First-principles data

Experiment gives unstrained ZnS (sphalerite, F-43m) a band gap of 3.6 eV (at Γ). We ran HSE06 on zinc-blende ZnS [F-43m] (+2% biaxial strain in the (001) plane, other dimensions held) and found that its calculated energy band gap is 3.3 eV.
When ordered Sc0.5Al0.5N [P3m1, #156] is calculated with GW (G₀W₀@PBEsol), the calculated direct band gap is 4.569 eV.
When AlGaScN3 [I4mm, #107] is calculated with PBEsol, the elastic Debye temperature θD is 842.6 K.
When B3SbAs2 [Imm2, #44] is calculated with PET-OMAD-S (machine-learned potential), the polycrystalline shear wave velocity is 3.997 km/s and the elastic Debye temperature θD is 533.7 K.